- a-InGaZnO$_{4}$ (cooling rate 3 K/ps), O atom (bonded to 2 In and 1 Ga; to 2 In, 1 Ga and 1 Zn without the defect; 2.77 Å from the defect) at an O vacancy (charge +2; the missing O was bonded to 3 In; nearest metals In at 1.9 Å, In at 2.3 Å, In at 2.3 Å, Ga at 3.0 Å and Ga at 3.5 Å): DFT (r2SCAN) (remark: not checked against measurements; a learned potential made the glass; without the cell's charged background, about 0.2 eV higher per unit of positive charge; with the core hole its sign may differ) O 1s binding energy shift without final-state effects, relative to the O average in the defect-free film -0.03 eV, change in the atom's initial-state O 1s binding energy on introducing the defect 0.07 eV
- low quartz (SiO$_{2}$), (B$_{Si}$ + N$_{O}$) complex, charge +1, spin 1/2, about C1 symmetry, nucleus: N with 1 O at 1.33 Å, 1 B at 1.54 Å and 1 Si at 1.89 Å, part of the defect and with the most spin: r2SCAN on HSE06 geometries (remark: in a test radical the isotropic part was over 25% off the all-electron value) a$_{iso}$(¹⁴N) 52.5 MHz, ¹⁴N anisotropic hyperfine constant b (A∥ = a + 2b) 37.6 MHz